harmonic transition-state theory on optB88-vdW//rev-vdW-DF2 gives the surface reaction Si2H6(ads) → 2 SiH3(ads) on Mo(110) with 2.3 preadsorbed Cp ligands per nm² (slab cell with a surface area of 1.75 nm²) (remark: the same calculation in rev-vdW-DF2 missed its lab check on clean surfaces' barriers; the path may rise further; only an estimate, as no saddle converged) a common logarithm of the rate constant of the back reaction in s⁻¹ per site, at 300 °C and unit coverages of -20.0. harmonic transition-state theory on rev-vdW-DF2 gives the dissociation of adsorbed CH3CH2I into adsorbed CH2CH2I and H on CH2CHCH2-precovered Ru(0001) (2.9 CH2CHCH2 per nm²) (slab cell with a surface area of 1.02 nm²) (remark: this method missed its lab check on clean surfaces' barriers; an adsorbed state may be short-lived) a common logarithm of the rate constant of the back reaction in s⁻¹ per site, at 300 °C and unit coverages of 8.2. harmonic transition-state theory on rev-vdW-DF2 gives the reaction Rh(CH2CHCH2)3* → Rh(CH2CHCH2)2* + CH2CHCH2* on Rh(100) (remark: this method missed its lab check on barriers; the path may not begin at the reactant's pose; it probably has a faster way to split; the saddle is mainly another motion than the bond's breaking) a common logarithm of the rate constant of the back reaction in s⁻¹ per site, at 300 °C and unit coverages of 6.1 and a log10 of the reaction probability per incident gas molecule at 300 °C of 0.0. harmonic transition-state theory on rev-vdW-DF2 predicts that the conversion of surface-bound N2O to surface-bound N2 and one O adatom on Ir(111) with acac preadsorbed at an areal density of 3.1 nm⁻² (1.61 nm² cell, acac: acetylacetonate) (remark: this method missed its lab check on clean surfaces' barriers; the layer rearranges into a lower form than its reference; the layer has a lower arrangement that the search missed; the search may have missed a lower arrangement of the layer) has a common logarithm of the rate constant of the back reaction in s⁻¹ per site, at 300 °C and unit coverages of 0.3. harmonic transition-state theory on RPBE//rev-vdW-DF2 gives the reaction Al(CH3)3* → Al(CH3)2* + CH3* on Al-terminated θ-CuAl2(001) precovered with 1.1 iPr-amd per nm² (1.83 nm² cell, iPr-amd: N,N'-diisopropylacetamidinate) a common logarithm of the rate constant of the back reaction in s⁻¹ per site, at 300 °C and unit coverages of 5.3 and a log10 of the reactive uptake coefficient at 300 °C, excluding site blocking by the layer of -11.4.